r2SCAN+rVV10 run on periodic bulk crystal of NiCl2 (space group R-3m), etch reaction NiCl2(s) + 2 Htfac(g) → Ni(tfac)2(g) + 2 HCl(g) (tfac = trifluoroacetylacetonate) (remark: another spin state is close in energy) finished: overall reaction energy per atom removed = 1.84 eV
ωB97M-V//r2SCAN+rVV10 run on fluorinated (0001)-oriented alpha-phase Al2O3, fluorine areal density 15.3×10¹⁴ cm⁻², reaction Al* + 3 F* + 3 C2H6(g) → Al vacancy + Al(C2H5)3(g) + 3 HF(g) at a top Al atom (originally bonded to 3 O and 3 F), 1.37 nm² surface cell (remark: r2SCAN+rVV10 missed its lab check on which materials etch) finished: overall reaction energy per atom removed = 10.75 eV
ωB97M-V//r2SCAN+rVV10 run on (0001) surface of LaF3, reaction La* + 3 F* + 2 CH4(g) → La vacancy + LaF(CH3)2(g) + 2 HF(g) at a top La atom (originally bonded to 9 F), 1.33 nm² surface cell (remark: r2SCAN+rVV10 missed its lab check on which materials etch) finished: overall reaction energy per atom removed = 12.19 eV
HSE06-D3(BJ)//r2SCAN+rVV10 run on a-HfO2 with 6.7 F/nm², reaction Hf* + 4 F* + 3 Si(CH3)3(OCH3)(g) → Hf vacancy + HfF(OCH3)3(g) + 3 SiF(CH3)3(g) at a top Hf atom (originally bonded to 5 F and 1 O), 1.19 nm² surface cell (remark: r2SCAN+rVV10 missed its lab check on which materials etch; one patch of a glass that a learned potential made; the surface is metastable, as it has a lower form) finished: overall reaction energy per atom removed = 3.64 eV
rev-vdW-DF2//r2SCAN+rVV10 run on fluorinated β-Ga2O3(010), with 11.6 F per nm², reaction Ga* + 3 F* + 2 Si(CH3)3(OCH3)(g) → Ga vacancy + GaF(OCH3)2(g) + 2 SiF(CH3)3(g) at a top Ga atom (originally bonded to 3 F and 2 O), 1.37 nm² cell (remark: r2SCAN+rVV10 missed its lab check on which materials etch; the surface is metastable, as it has a lower form) finished: overall reaction energy per atom removed = 3.39 eV
r2SCAN+rVV10 run on α-AlF3(01-12), five-coordinated site, reaction Al* + 3 F* + H(Me2amd)(g) → Al vacancy + AlF2(Me2amd)(g) + HF(g) (Me2amd = N,N'-dimethylacetamidinate) at a top Al atom (originally bonded to 5 F), 1.92 nm² surface cell (remark: this method missed its lab check on which materials etch) finished: overall reaction energy per atom removed = 5.28 eV
r2SCAN+rVV10 run on F-covered bixbyite Y2O3(111) with 3.1 F atoms per nm², reaction Y* + 3 F* + 2 SiCl4(g) → Y vacancy + YFCl2(g) + 2 SiFCl3(g) at a top Y atom (originally bonded to 3 O and 3 F), 1.94 nm² surface cell (remark: this method missed its lab check on which materials etch) finished: overall reaction energy per atom removed = 7.69 eV
HSE06-D3(BJ)//r2SCAN+rVV10 run on ZrF4 in amorphous form, reaction Zr* + 4 F* + 3 SiCl4(g) → Zr vacancy + ZrFCl3(g) + 3 SiFCl3(g) at a top Zr atom (originally bonded to 6 F), 1.39 nm² surface cell (remark: r2SCAN+rVV10 missed its lab check on which materials etch; one site of one small amorphous model) finished: overall reaction energy per atom removed = 1.86 eV
RPBE//r2SCAN+rVV10 run on HfF4(100), reaction Hf* + 4 F* + CH3SH(g) → Hf vacancy + HfF3(SCH3)(g) + HF(g) at a top Hf atom (originally bonded to 6 F), 1.52 nm² cell (remark: r2SCAN+rVV10 missed its lab check on which materials etch) finished: overall reaction energy per atom removed = 1.80 eV
rev-vdW-DF2//r2SCAN+rVV10 run on HfF4(100), reaction Hf* + 4 F* + 2 Ga(NMe2)3(g) → Hf vacancy + HfF2(NMe2)2(g) + 2 GaF(NMe2)2(g) at a top Hf atom (originally bonded to 6 F), 1.52 nm² cell (remark: r2SCAN+rVV10 missed its lab check on which materials etch) finished: overall reaction energy per atom removed = 3.47 eV
rev-vdW-DF2//r2SCAN+rVV10 run on (110) surface of ZnF2, reaction Zn* + 2 F* + 2 HBr(g) → Zn vacancy + ZnBr2(g) + 2 HF(g) at a top Zn atom (originally bonded to 5 F), 1.65 nm² surface cell (remark: r2SCAN+rVV10 missed its lab check on which materials etch) finished: overall reaction energy per atom removed = 1.56 eV
rev-vdW-DF2//r2SCAN+rVV10 run on Cu(111) carrying one adatom, reaction Cu* + H(Me2amd)(g) → Cu(Me2amd)(g) + 0.5 H2(g) (Me2amd = N,N'-dimethylacetamidinate) at the added Cu atom (originally bonded to 3 Cu), 1.37 nm² surface cell (remark: not checked against measurements) finished: overall reaction energy per atom removed = 2.13 eV
rev-vdW-DF2//r2SCAN+rVV10 run on solid Pt (space group Fm-3m), etch reaction Pt(s) + 2 HCl(g) + 2 NH3(g) → PtCl2(NH3)2(g) + H2(g) (remark: only r2SCAN+rVV10 has a lab check's verdict) finished: overall reaction energy per atom removed = -0.72 eV
RPBE//r2SCAN+rVV10 run on (10-14) surface of CoCl2, reaction Co* + 2 Cl* + CO(g) → Co vacancy + CoCl2(CO)(g) at a top Co atom (originally bonded to 5 Cl), 1.49 nm² surface cell (remark: not checked against measurements; another spin state is close in energy) finished: overall reaction energy per atom removed = 0.06 eV
ωB97M-V//r2SCAN+rVV10 run on F-covered monoclinic HfO2(-111), 18.3 F atoms/nm², reaction Hf* + 4 F* + 4 CH3OH(g) → Hf vacancy + Hf(OCH3)4(g) + 4 HF(g) at a top Hf atom (originally bonded to already come out onto the surface, 6.3 Å from its site, and has 6 F), rebuilt surface, 1.31 nm² simulation cell (remark: r2SCAN+rVV10 missed its lab check on which materials etch; the surface has many rebuilt forms, and lower ones may exist; the surface is metastable, as it has a lower form) finished: overall reaction energy per atom removed = 4.73 eV
rev-vdW-DF2//r2SCAN+rVV10 run on pristine hexagonal La2O3(0001), reaction La* + 3 Hacac(g) → La vacancy holding 3 H + La(acac)3(g) at a top La atom (originally bonded to 6 O), 1.20 nm² surface cell (remark: r2SCAN+rVV10 missed its lab check on which materials etch) finished: overall reaction energy per atom removed = -1.65 eV
rev-vdW-DF2//r2SCAN+rVV10 run on (111) surface of CaF2, reaction Ca* + 2 F* + Al(CH3)3(g) → Ca vacancy + CaF(CH3)(g) + AlF(CH3)2(g) at a top Ca atom (originally bonded to 7 F), 1.52 nm² surface cell (remark: r2SCAN+rVV10 missed its lab check on which materials etch) finished: overall reaction energy per atom removed = 6.51 eV
rev-vdW-DF2//r2SCAN+rVV10 run on fivefold-coordinated site on ScF3(100), reaction Sc* + 3 F* + HBr(g) → Sc vacancy + ScF2Br(g) + HF(g) at a top Sc atom (originally bonded to 5 F), 1.62 nm² surface cell (remark: r2SCAN+rVV10 missed its lab check on which materials etch; the vacancy's form may be peculiar to r2SCAN+rVV10) finished: overall reaction energy per atom removed = 5.18 eV
HSE06-D3(BJ)//r2SCAN+rVV10 run on (10-14) surface of MgCl2, reaction Mg* + 2 Cl* + 2 NH3(g) → Mg vacancy + MgCl2(NH3)2(g) at a top Mg atom (originally bonded to 5 Cl), 1.56 nm² surface cell (remark: not checked against measurements) finished: overall reaction energy per atom removed = 1.09 eV
r2SCAN+rVV10 run on Mo(110) carrying one adatom, reaction Mo* + 3 Hacac(g) → Mo(acac)3(g) + 1.5 H2(g) at the added Mo atom (originally bonded to 4 Mo), 1.75 nm² surface cell (remark: not checked against measurements) finished: overall reaction energy per atom removed = -1.86 eV
HSE06-D3(BJ)//r2SCAN+rVV10 run on periodic bulk crystal of YF3 (space group Pnma), etch reaction YF3(s) + 3 CH3OH(g) → Y(OCH3)3(g) + 3 HF(g) (remark: only r2SCAN+rVV10 has a lab check's verdict) finished: overall reaction energy per atom removed = 6.16 eV
RPBE//r2SCAN+rVV10 run on (01-12) surface of InF3, reaction In* + 3 F* + SiH4(g) → In vacancy + InHF2(g) + SiH3F(g) at a top In atom (originally bonded to 6 F), 1.17 nm² surface cell (remark: r2SCAN+rVV10 missed its lab check on which materials etch) finished: overall reaction energy per atom removed = 2.40 eV
RPBE//r2SCAN+rVV10 run on (001) surface of SnF4, reaction Sn* + 4 F* + 2 CH4(g) → Sn vacancy + SnF2(CH3)2(g) + 2 HF(g) at a top Sn atom (originally bonded to 6 F), 1.65 nm² surface cell (remark: r2SCAN+rVV10 missed its lab check on which materials etch) finished: overall reaction energy per atom removed = 2.46 eV
ωB97M-V//r2SCAN+rVV10 run on GaF3 in amorphous form, reaction Ga* + 3 F* + CH4(g) → Ga vacancy + GaF2(CH3)(g) + HF(g) at a top Ga atom (originally bonded to 5 F), 1.39 nm² surface cell (remark: r2SCAN+rVV10 missed its lab check on which materials etch; one site of one small amorphous model) finished: overall reaction energy per atom removed = 3.46 eV